First-principles data

r2SCAN meta-GGA gives Ce$_{6}$PaO$_{12}$ (R$\bar{3}$, #148) (remark: the magnetic order is undecided) a net magnetic moment of 0.26 μB/atom.